Computed values

TiV3O8 [P2/m], -0.75% biaxial strain in the (001) plane / PBEsol / longest distance from V to its first shell of neighbours: 1.962 Å / strain normal to the (001) plane: 0.914 %
Ti5VO10 [Amm2] / PBEsol / longest distance from V to its first shell of neighbours: 2.137 Å
orthorhombic VNbO4 [No. 65], biaxially strained by +1% in the (100) plane / PBE / longest distance from V to its first shell of neighbours: 2.060 Å / strain normal to the (100) plane: -0.344 %